Calculated properties

Randomly placed Ta atoms on Ru sites in Ru (P63/mmc) (3.1 per 100 lattice sites) was studied in DFT-PBEsol, where its typical distance from Ta to the nearest Ta equals 3.72 Å, its typical distance from Ta to the nearest Ru equals 2.65 Å and its typical distance from Ru to the nearest Ru equals 2.62 Å.